Sr2Pt6Sn (space group C2/m, #12) was studied in PET-OMat-S (machine-learned potential), where its bulk modulus B equals 118 GPa.